## (P, N) co-doped rutile TiO₂ with 1 P replacing Ti and 1 N replacing O in 16 formula units, stress-free Cm structure, most stable atomic arrangement found, ideal rutile cell setting (a ≤ b)
PBEsol on r2SCAN+rVV10 geometries results
remark: not checked against measurements; the rutile cell is partly reconstructed; the rutile cell can't hold a distortion that may lower it
mean Born effective charge of O along a: -2.77 e
mean Born effective charge of O along b: -2.84 e
mean Born effective charge of O along c: -3.44 e
mean Born effective charge of N along a: -3.82 e
mean Born effective charge of N along b: -1.46 e
mean Born effective charge of N along c: -3.64 e

## perovskite SrHfO₃ with 1 Bi and 1 Na both substituting for Sr per 8 formula units, most favorable arrangement found, cell and ions relaxed, space group P1, referred to pseudo-cubic axes a ≤ b ≤ c
PBEsol on r2SCAN+rVV10 geometries results
remark: not checked against measurements; functionals give different space groups
mean Born effective charge of O along a: -2.79 e
mean Born effective charge of O along b: -2.73 e
mean Born effective charge of O along c: -2.73 e

## anatase-phase TiO₂ with 1 Gd substituted for Ti and 1 H inserted interstitially in a cell of 16 formula units, most stable configuration found, fully relaxed, Pm symmetry, ideal anatase axes, a ≤ b
PBEsol on r2SCAN+rVV10 geometries results
remark: not checked against measurements
mean Born effective charge of O along a: -3.07 e
mean Born effective charge of O along b: -3.12 e
mean Born effective charge of O along c: -2.75 e
mean Born effective charge of H along a: 0.48 e
mean Born effective charge of H along b: 0.63 e
mean Born effective charge of H along c: 0.39 e

## perovskite-type CaTiO₃ in which sodium replaces 4 of the calcium atoms and niobium replaces 4 of the titanium atoms in 8 formula units, SQS, no configurational averaging, zero stress, space group: P1, pseudocubic axes: a ≤ b ≤ c
PBEsol on r2SCAN+rVV10 geometries results
remark: not checked against measurements
mean Born effective charge of O along a: -3.11 e
mean Born effective charge of O along b: -3.04 e
mean Born effective charge of O along c: -2.99 e

## perovskite polymorph of PbTiO₃, (110) epitaxial film at a biaxial misfit strain of 0%, P1 phase, pseudocubic axes chosen so that a ≤ b
PBEsol on r2SCAN+rVV10 geometries results
remark: not checked against measurements
mean Born effective charge of O along a: -3.37 e
mean Born effective charge of O along b: -2.97 e
mean Born effective charge of O along c: -3.22 e

## perovskite-type BaTiO₃ in which calcium replaces 4 of the barium atoms and hafnium replaces 4 of the titanium atoms in 8 formula units, SQS, no configurational averaging, zero stress, space group: P1, pseudocubic axes: a ≤ b ≤ c
PBEsol on r2SCAN+rVV10 geometries results
remark: not checked against measurements
mean Born effective charge of O along a: -2.90 e
mean Born effective charge of O along b: -2.88 e
mean Born effective charge of O along c: -2.73 e

## Ruddlesden-Popper Ba5Hf4O13, stress-free, space group I4/mmm, the ideal Ruddlesden-Popper cell's axes a ≤ b
PBEsol on r2SCAN+rVV10 geometries results
remark: not checked against measurements
mean Born effective charge of O along a: -2.82 e
mean Born effective charge of O along b: -2.82 e
mean Born effective charge of O along c: -2.82 e